First-principles data

1. NiB₄ [R-3m]: SG4 elastic constant C33 570.6 GPa, elastic constant C44 219.1 GPa, Poisson's ratio (Hill average) 0.242, longitudinal speed of sound in a polycrystal 10.14 km/s, transverse speed of sound in a polycrystal 5.920 km/s, elastic Debye temperature 1014 K
2. Hg2Mg2Se3Te [P-4m2]: LDA elastic constant C33 54.09 GPa, elastic constant C44 21.71 GPa, Poisson's ratio (Hill average) 0.365, longitudinal speed of sound in a polycrystal 3.411 km/s, transverse speed of sound in a polycrystal 1.571 km/s, elastic Debye temperature 173.5 K
3. Cs₂SbOF₅ [I4mm]: PBEsol elastic constant C33 20.23 GPa, elastic constant C44 5.34 GPa, Poisson's ratio (Hill average) 0.331, longitudinal speed of sound in a polycrystal 2.218 km/s, transverse speed of sound in a polycrystal 1.114 km/s, elastic Debye temperature 133.5 K
4. Pt₂HfMgSr [I-4m2]: HSE06 elastic constant C33 138.6 GPa, elastic constant C44 22.63 GPa, Poisson's ratio (Hill average) 0.347, longitudinal speed of sound in a polycrystal 3.559 km/s, transverse speed of sound in a polycrystal 1.724 km/s, elastic Debye temperature 204.0 K
5. Al₂InLaN₄ [I-4]: r2SCAN elastic constant C33 125.8 GPa, elastic constant C44 91.09 GPa, Poisson's ratio (Hill average) 0.344, longitudinal speed of sound in a polycrystal 6.077 km/s, transverse speed of sound in a polycrystal 2.964 km/s, elastic Debye temperature 413.5 K
6. PtNaRbF₆ [P312]: PBEsol elastic constant C33 26.70 GPa, elastic constant C44 11.71 GPa, Poisson's ratio (Hill average) 0.323, longitudinal speed of sound in a polycrystal 2.856 km/s, transverse speed of sound in a polycrystal 1.462 km/s, elastic Debye temperature 184.4 K
7. In2LuAlSe6 [R3]: PBEsol elastic constant C33 101.1 GPa, elastic constant C44 26.28 GPa, highest zone-centre vibration of the computed cell 270.1 cm⁻¹, Poisson's ratio (Hill average) 0.331, longitudinal speed of sound in a polycrystal 4.074 km/s, transverse speed of sound in a polycrystal 2.046 km/s
8. Zr2Ti3Al [R-3m]: PBEsol elastic constant C33 204.5 GPa, elastic constant C44 47.61 GPa, Drude plasma energy (mean over directions) 3.026 eV, Drude plasma energy (in the basal plane) 2.995 eV, resistivity times mean free path, ρλ (mean over directions) 11.99 10⁻¹⁶ Ω m², resistivity times mean free path, ρλ (in the basal plane) 11.97 10⁻¹⁶ Ω m²
9. CaRbCO₃F [P-6m2]: vdW-DF3-opt2 elastic constant C33 109.2 GPa, elastic constant C44 18.88 GPa, Poisson's ratio (Hill average) 0.296, longitudinal speed of sound in a polycrystal 5.348 km/s, transverse speed of sound in a polycrystal 2.877 km/s, elastic Debye temperature 389.0 K
10. InYN₂ [P3m1]: PBEsol elastic constant C33 104.2 GPa, elastic constant C44 44.66 GPa, Poisson's ratio (Hill average) 0.359, longitudinal speed of sound in a polycrystal 5.239 km/s, transverse speed of sound in a polycrystal 2.454 km/s, elastic Debye temperature 322.9 K
11. Ti₂SiGeO₈ [I-4m2]: HISS elastic constant C33 430.0 GPa, elastic constant C44 82.11 GPa, Poisson's ratio (Hill average) 0.347, longitudinal speed of sound in a polycrystal 9.200 km/s, transverse speed of sound in a polycrystal 4.448 km/s, elastic Debye temperature 694.7 K
12. PdFe₂Mn [I4/mmm]: PBEsol (remark: not the ground state) elastic constant C33 248.4 GPa, elastic constant C44 77.98 GPa, largest spin moment on one atom 3.295 μB
13. SrC6 [R-3m]: PBEsol elastic constant C33 114.5 GPa, elastic constant C44 18.06 GPa, Poisson's ratio (Hill average) 0.234
14. PtIrCaSi₂ [I-4m2]: PBEsol elastic constant C33 246.0 GPa, elastic constant C44 85.28 GPa, Poisson's ratio (Hill average) 0.261, longitudinal speed of sound in a polycrystal 5.222 km/s, transverse speed of sound in a polycrystal 2.969 km/s, elastic Debye temperature 385.8 K
15. In₂Ag₂MgLa [P-3m1]: PBEsol elastic constant C33 61.66 GPa, elastic constant C44 21.84 GPa, Drude plasma energy (mean over directions) 4.666 eV, Drude plasma energy (in the basal plane) 4.487 eV, Drude plasma energy (along c) 5.004 eV, resistivity times mean free path, ρλ (mean over directions) 13.54 10⁻¹⁶ Ω m²
16. Na₃ClF₂ [P-3m1]: PBEsol elastic constant C33 61.66 GPa, elastic constant C44 26.77 GPa, Poisson's ratio (Hill average) 0.248, longitudinal speed of sound in a polycrystal 5.170 km/s, transverse speed of sound in a polycrystal 2.992 km/s, elastic Debye temperature 397.9 K
17. Y4AgZn [P4/mmm]: HSE06 elastic constant C33 86.38 GPa, elastic constant C44 39.25 GPa, Poisson's ratio (Hill average) 0.233, longitudinal speed of sound in a polycrystal 4.284 km/s, transverse speed of sound in a polycrystal 2.529 km/s, elastic Debye temperature 276.4 K
18. InRb₂CsI₆ [R3]: PBEsol elastic constant C33 8.40 GPa, elastic constant C44 4.46 GPa, Poisson's ratio (Hill average) 0.366, longitudinal speed of sound in a polycrystal 1.835 km/s, transverse speed of sound in a polycrystal 0.843 km/s, elastic Debye temperature 76.61 K
19. NbTiHfN₃ [I4mm]: PBEsol elastic constant C33 509.7 GPa, elastic constant C44 115.2 GPa, Drude plasma energy (mean over directions) 7.400 eV, Drude plasma energy (in the basal plane) 8.806 eV, Drude plasma energy (along c) 3.032 eV, resistivity times mean free path, ρλ (mean over directions) 7.208 10⁻¹⁶ Ω m²
20. Ti₃Te₂ [I4/mmm]: rVV10 elastic constant C33 56.52 GPa, elastic constant C44 14.85 GPa, Poisson's ratio (Hill average) 0.252
21. Sn₂CuPd₂ [P-3m1]: PBEsol elastic constant C33 202.9 GPa, elastic constant C44 41.57 GPa, Poisson's ratio (Hill average) 0.369, longitudinal speed of sound in a polycrystal 4.126 km/s, transverse speed of sound in a polycrystal 1.877 km/s, elastic Debye temperature 239.9 K
22. Lu3As2Bi [P-3m1]: r2SCAN elastic constant C33 132.1 GPa, elastic constant C44 66.40 GPa, Poisson's ratio (Hill average) 0.229, longitudinal speed of sound in a polycrystal 3.836 km/s, transverse speed of sound in a polycrystal 2.276 km/s, elastic Debye temperature 256.8 K
23. Ta4MoW5 [P4/mmm]: HSE06 elastic constant C33 426.2 GPa, elastic constant C44 80.53 GPa, Poisson's ratio (Hill average) 0.358, longitudinal speed of sound in a polycrystal 4.705 km/s, transverse speed of sound in a polycrystal 2.211 km/s, elastic Debye temperature 291.0 K
24. Cu₂Ni₃Ba [P6/mmm]: PBEsol elastic constant C33 214.4 GPa, elastic constant C44 56.62 GPa, Drude plasma energy (mean over directions) 2.715 eV, Drude plasma energy (in the basal plane) 2.612 eV, Drude plasma energy (along c) 2.911 eV, resistivity times mean free path, ρλ (mean over directions) 19.13 10⁻¹⁶ Ω m²
25. HfTi₂Sr₃O₉ [P-3m1]: PBEsol elastic constant C33 300.8 GPa, elastic constant C44 118.1 GPa, Poisson's ratio (Hill average) 0.248, longitudinal speed of sound in a polycrystal 7.294 km/s, transverse speed of sound in a polycrystal 4.221 km/s, elastic Debye temperature 602.0 K
26. W3NbGeSi7 [P4mm]: PBEsol elastic constant C33 496.3 GPa, elastic constant C44 202.9 GPa, Poisson's ratio (Hill average) 0.174, longitudinal speed of sound in a polycrystal 7.024 km/s, transverse speed of sound in a polycrystal 4.411 km/s, elastic Debye temperature 603.0 K
27. ZnTi₂ [P6₃/mmc]: PBEsol elastic constant C33 220.6 GPa, elastic constant C44 56.45 GPa, Drude plasma energy (mean over directions) 3.544 eV, Drude plasma energy (in the basal plane) 2.955 eV, Drude plasma energy (along c) 4.496 eV, resistivity times mean free path, ρλ (mean over directions) 8.836 10⁻¹⁶ Ω m²
28. RhLa₂Ca₂ [P4/mmm]: PBEsol elastic constant C33 57.55 GPa, elastic constant C44 13.60 GPa, Drude plasma energy (mean over directions) 2.949 eV, Drude plasma energy (in the basal plane) 3.026 eV, Drude plasma energy (along c) 2.791 eV, resistivity times mean free path, ρλ (mean over directions) 20.90 10⁻¹⁶ Ω m²
29. CdIrCa₂C [P4/mmm]: PBEsol elastic constant C33 399.5 GPa, elastic constant C44 34.23 GPa, Poisson's ratio (Hill average) 0.259, longitudinal speed of sound in a polycrystal 4.667 km/s, transverse speed of sound in a polycrystal 2.661 km/s, elastic Debye temperature 324.8 K
30. Cu₃Au₄ [I4/mmm]: PBEsol elastic constant C33 169.8 GPa, elastic constant C44 70.32 GPa, Poisson's ratio (Hill average) 0.427, longitudinal speed of sound in a polycrystal 3.589 km/s, transverse speed of sound in a polycrystal 1.283 km/s, elastic Debye temperature 177.6 K
31. Cu₆MoNb [P4/mmm]: HSE06 elastic constant C33 196.5 GPa, elastic constant C44 112.7 GPa, Poisson's ratio (Hill average) 0.359, longitudinal speed of sound in a polycrystal 5.188 km/s, transverse speed of sound in a polycrystal 2.435 km/s, elastic Debye temperature 347.1 K
32. Ni₂Y₂GeSi [P-6m2]: PBEsol elastic constant C33 87.12 GPa, elastic constant C44 65.35 GPa, Drude plasma energy (mean over directions) 4.520 eV, Drude plasma energy (in the basal plane) 3.932 eV, Drude plasma energy (along c) 5.511 eV, resistivity times mean free path, ρλ (mean over directions) 10.27 10⁻¹⁶ Ω m²